- Ti₂NbHfO₈ [Cm, No. 8]: DFT (r2SCAN) (remark: doubtful: it includes the strain energy of another functional's geometry) formation energy -3.27 eV/atom
- Si₄C₃Ge [Cm, No. 8]: DFT-PBE formation energy 0.56 eV/atom